DFT results

Formula; Space group; Case; Functional; Remark; Relaxation energy (charge +1, from the geometry of charge 0) [eV]; Huang Rhys factor (charge +1, from the geometry of charge 0); Effective phonon energy (charge +1, along the +1/0 configuration coordinate) [meV]; Relaxation energy (charge 0, from the geometry of charge +1) [eV]; Huang Rhys factor (charge 0, from the geometry of charge +1); Effective phonon energy (charge 0, along the +1/0 configuration coordinate) [meV]
alpha-quartz SiO2; No. 154; nearest-neighbor Zr_Si–H_i pair, total magnetic moment 0 μB for q = +1 and 1 μB for q = 0; DFT-r2SCAN; "one charge is never the lowest (negative U); such values missed their lab check"; 1.53; 50; 25; 1.34; 41; 26